* TmAu2 (I4/mmm): PBEsol, harmonic mean force constant of Au by PBEsol 84 N/m